DFT results

tetragonal InPd₂Y₂(100) surface (space group P4/mbm), slab thickness = 11.5 Å | optB86b-vdW | work function: 3.45 eV
tetragonal AlRu₂Sc₃ (space group P4/mmm) | rev-vdW-DF2 (remark: doubtful: it includes the strain energy of another functional's geometry) | formation energy per atom: -0.59 eV atom⁻¹
rhombohedral Po₂Bi₂S (space group R3̄m) | PET-MAD-S 1.6+D3(BJ) (machine-learned potential) (remark: without LO-TO splitting) | top zone-centre optical mode: 167 cm^-1
trigonal Zn₄Cd₂S₃Te₃ (space group P3m1), neutral S vacancy (next to 4 Zn), 48 atoms/cell | r2SCAN | calculated largest gap near E_F: 0.617 eV | calculated energy gap between occupied and unoccupied states: 0.617 eV
monoclinic hafnium trisulfide (space group P2₁/m), Y-for-Hf substitution, site fraction 1/8 | HISS | calculated largest gap near E_F: 1.852 eV | calculated energy gap between occupied and unoccupied states: 0.365 eV | net spin magnetization integrated over the cell: 1 Bohr magnetons | largest local spin magnetic moment μ_spin: 0.094 Bohr magnetons; vs lab value: undoped HfS3 (ZrSe3 type, P21/m): optical gap 2.8 eV (optical absorption)
cubic NiTa₃ (space group Pm3̄n), Sc-for-Ta substitution, site fraction 1/24 | r2SCAN | unit-cell parameter a: 5.070 Å | average of the 14 shortest interatomic distances from the doping site: 2.971 Å | change in average atomic volume: 0.304 %
monoclinic PdEuKO₃ (space group C2/m) | SevenNet-0 (machine-learned potential) | formation energy per atom: -1.72 eV atom⁻¹
rhombohedral CrSb₃S₈ (space group R3̄m), freestanding sheet, 1L | rVV10 | N(E) within ~0.2 eV of E_F: 0.406 states/eV per atom | spin polarisation near the Fermi level: -8.18 % | largest local spin magnetic moment μ_spin: 2.005 Bohr magnetons
rhombohedral HfTeH₂(112̄0) surface (space group R3m), slab thickness = 10.6 Å | HSE06 | calculated E_g (direct): 1.594 eV
rhombohedral Pt₆Fe₇(101̄1) surface (space group R3̄m), slab thickness = 12.2 Å | PBEsol | mean NN distance: 2.482 Å | film thickness (nucleus to nucleus): 11.60 Å | min. internuclear distance: 2.319 Å
orthorhombic strontium orthostannate (space group Cmce), As-for-O substitution (4-fold site), site fraction 1/16 | r2SCAN | unit-cell parameter a: 5.967 Å | cell length b: 12.40 Å | c-axis length: 5.998 Å | average of the 2 shortest interatomic distances from the doping site: 2.641 Å | change in average atomic volume: 6.571 %
B19 RhMo(001) surface (space group Pmma), slab thickness = 14.3 Å | r2SCAN | N(E) within ~0.2 eV of E_F: 0.838 states/eV per atom
orthorhombic Sn₃Au₃Sr (space group Pmmn) | PBEsol | N(E) within ~0.4 eV of E_F: 0.328 states/eV per atom
rhombohedral YMg₅ (space group R32), neutral Mg on the Y site, supercell size: 24 atoms, chemical potential limit: Mg-rich | SevenNet-0 (machine-learned potential) | E_form: -0.04 eV
tetragonal CuPdSrGe₂(100) surface (space group I4̄m2), slab thickness = 6.5 Å | HSE06 (remark: doubtful: it includes the strain energy of another functional's geometry) | surface energy σ: 1.01 J m⁻²
monoclinic Al₄Ga₃N₇ (space group C2/m), Hg-for-Al substitution (site 2 of 2), site fraction 1/16 | r2SCAN (remark: doubtful) | substitutional energy: 8.72 eV